MoAlB MAB phase in Cmcm, (001) surface, 7.7 Å film by WC => work function 4.43 eV
beta-silicon nitride, O-on-N substitution (O_N) (site 1 of 2), substitution level 1/16 by r²SCAN (remark: doubtful: it includes the strain energy of another functional's geometry) => substitution energy 1.58 eV
LaLu5Sc2O12 in Cm by MACE-MPA-0+D3(BJ) (machine-learned potential) => incompressibility 143 GPa
HfTi2TaSi8 in Pm, Pb-on-Ti substitution (Pb_Ti) (site 2 of 2), substitution level 1/4 by PET-MAD-S 1.6 (machine-learned potential) => substitution energy 6.05 eV
ordered ZnGeAs1.5P0.5 in C2 by r²SCAN => electron effective mass m* 0.06 m_e
β-gallium(II) sulfide, atomically thin sheet, N = 3 layers by HSE06@PBE => ionization potential (IP) 6.32 eV [lab value: GaS (P63/mmc): ionisation energy = 6.5 eV]
B2 CoFe (1 1 0) in Pm-3m, t_film = 5.9 Å by MACE-MPA-0 (machine-learned potential) => E_surf 2.38 J/m²
Al2AsSb in R3m, (11-20) surface, 8.4 Å film by LDA => CBM depth below vacuum 4.27 eV